First-principles data

LDA predicts that tetragonal (P42/nmc) ZrO2 with Nb on 6.25% of the cation sites and N on 3.12% of the anion sites (stress-free, one quasi-random Zr30Nb2O62N2 cell) (remark: the same calculation in r2SCAN+rVV10 missed its lab check) has a mean static permittivity (at fixed strain) of 41.3, a lowest principal static permittivity (at fixed strain) of 21.0, a middle principal static permittivity (at fixed strain) of 49.9 and a highest principal static permittivity (at fixed strain) of 52.8.

rev-vdW-DF2//r2SCAN+rVV10 predicts that the reaction RuO4 → RuO3* + O* at a full inhibitor layer of (dimethylamino)dimethyl(octyl)silane (bound by SiMe2(nOct)(NMe2) → SiC12H28N* + ½ H2; 1.3 per nm²), less one molecule per cell, on bare Cu(111) (1.48 nm² cell) (remark: not checked against measurements) has a reaction energy (from the separated reactants to the adsorbed products) of -2.45 eV.